Simulation summary

| compound | space group | system | method | remark | result |
|---|---|---|---|---|---|
| Ag$_{5}$MgSr | I-4m2 | - | AM05 | - | N(E) within ~0.2 eV of E$_{F}$ 0.392 states/eV per atom |
| ordered Pb$_{2}$MgSe$_{2.5}$Te$_{0.5}$ | P-3m1 | +1.2% (11-20) biaxial strain | HSE | - | calculated E$_{g}$^dir 0.959 eV; hole effective mass (harmonic mean over directions) 0.174 m_0; total energy per atom referenced to zero strain 2.235 meV/atom; direction-averaged in-plane stress σ$_{ip}$ (positive for tension) 1.070 GPa |
| CoAl | Pnma | - | LDA | - | N(E) within ~0.2 eV of E$_{F}$ 0.906 states/eV per atom |
| WRuCu | I4mm | +2% biaxial strain in the (110) plane | AM05 | - | N(E) within ~0.2 eV of E$_{F}$ 0.946 states/eV per atom; mean Fermi speed 2.057 10⁵ m/s |
| Ba2MgUO6 | Fm-3m | +3% biaxial strain in the (111) plane | GGA-PBEsol | - | volume per atom 15.1 Å^3/atom |
| ordered Nb$_{3}$In$_{0.5}$Ga$_{0.5}$ | Pm-3 | +2.4% [111] uniaxial strain | MS2 | doubtful: the cells may differ in a second way, such as a distortion that only some of them made, so their differences needn't come from the stated change | N(E) within ~0.2 eV of E$_{F}$ 1.302 states/eV per atom |
| MoWY$_{2}$Ge$_{2}$C | Cm | -1.5% [001] uniaxial strain | GGA-PBEsol | doubtful: the average over energy may be far from the value at the Fermi level itself, and can even change the other way | N(E) within ~0.2 eV of E$_{F}$ 0.272 states/eV per atom |
| ZrLa$_{2}$MgO$_{6}$ | R-3 | under biaxial strain of +1.5% in the (0001) plane, other dimensions fixed | r2SCAN+rVV10 | - | hole effective mass (harmonic mean over directions) 1.139 m_0; total energy per atom referenced to zero strain 6.887 meV/atom; direction-averaged in-plane stress σ$_{ip}$ (positive for tension) 5.856 GPa |